Computed values

DFT (r2SCAN) predicts that V4Fe2NiPtSn4 (I-4) has a B_0 of 160 GPa.